formula & system & method & remark & TS energy shift, covered minus clean surface, gas-referenced [eV] \\
\hline
reaction HCOOH* → HCO* + OH* on Ru(0001) precovered with 1.9 (MeCp) per nm² & surface cell area 1.59 nm² & optB88-vdW//rev-vdW-DF2 & the same calculation in rev-vdW-DF2 missed its lab check on clean surfaces' barriers; the clean surface's cell may differ in width & 0.02 \\